Computed values

Pd2Au2Zn (space group C2/m) | DFT (r2SCAN) | E_f: -0.3 eV per atom
BiHgK2O4 (space group C2, No. 5) | DFT (r2SCAN) | magnetic moment: 0.0 μB per atom
KHC4O4Cl2 (space group P1, No. 1) | DFT (r2SCAN) | E_f: -0.9 eV per atom
Pt3SrZn2 (space group P6/mmm, No. 191) | DFT (r2SCAN) | spectral width of the indefinite-permittivity range: 0.00 eV | mean ε2 over 800–2500 nm (interband only, no Drude term): 21